Within r2SCAN, antifluorite Mg$_{2}$Sn(110) [Fm-3m] (11.9-Å-thick slab) is found to have an electron affinity (EA) of 3.71 eV.

Within HSE06@PBE, the (001) surface plane of moganite (SiO$_{2}$) (10.3-Å-thick slab) is found to have an electron affinity (EA) of 4.15 eV. In the lab, SiO2 (phase not stated) shows an electron affinity of 0.9 eV.

Cu1 N2 P1(110) [I-42d] (6.2-Å-thick slab) was studied in LDA, where its electron affinity (EA) equals 4.38 eV.

Within r2SCAN, rock-salt RbF(001) [Fm-3m] (17.2-Å-thick slab) is found to have an electron affinity (EA) of 0.37 eV.

The (11-20) surface of Hg2SeTe [P3m1] (11.2 Å film) was studied in PBE, where its electron affinity (EA) equals 4.53 eV.

γ-TeO$_{2}$(001) (13.2-Å-thick slab) was studied in PBE, where its electron affinity (EA) equals 3.92 eV.

A two-dimensional structure of ordered HfPtSe$_{0.5}$S$_{3.5}$ was studied in HSE06 (remark: doubtful), where its electron affinity (EA) equals 4.66 eV.

Ag1 Mo1(010) [P2$_{1}$/m] (6.1-Å-thick slab) was studied in EAM (force field) (remark: doubtful), where its surface formation energy equals 1.54 J/m2.

W4MoS10 [Cm] was studied in MACE-MPA-0+D3(BJ) (machine-learned potential), where its shear modulus (VRH average) equals 39.21 GPa and its VRH Young's modulus equals 97.02 GPa.

B2 RuAl [Pm-3m] was studied in PET-MAD-S 1.6 (machine-learned potential), where its polycrystalline longitudinal sound velocity equals 6.546 km/s, its v$_{t}$ (polycrystal) equals 3.666 km/s and its Debye temperature derived from elastic moduli equals 513.5 K.

Ga1 In2 Li3 O6 [C2/m] was studied in HSE06@PBE, where its theoretical electronic band gap equals 4.22 eV.

A N dopant on an O site in anatase TiO$_{2}$ [I4$_{1}$/amd] (1-in-20 doping, with +2.4% equibiaxial strain parallel to (001)) was studied in PBE, where its ΔE$_{sub}$ equals 4.95 eV.